Computed values

We ran rev-vdW-DF2 on Ir(CH2CHCHCH) on the (100) surface of iridium (remark: this method missed its lab check) and found that its ΔEf (vs. Ir(s), CH4(g), H2(g)) is 3.13 eV. When adsorbed H atom on B-precovered Ru(10-15), B precoverage 23.6 × 10¹⁴ cm⁻² (1.35 nm² cell) is calculated with RPBE//rev-vdW-DF2 (remark: the same calculation in rev-vdW-DF2 missed its lab check on clean surfaces; the search may have missed a lower arrangement of the layer), the ΔE_form, H2(g) reference is -0.68 eV and the change in adsorption energy relative to the clean surface (positive = weaker binding) is -0.15 eV.